Calculated properties

WC predicts that AgSn intermetallic (#194) has a volume per atom of 23 Å³/atom. GGA-PBE predicts that TaNbCN (R3m) has a volume per atom of 11 Å³/atom.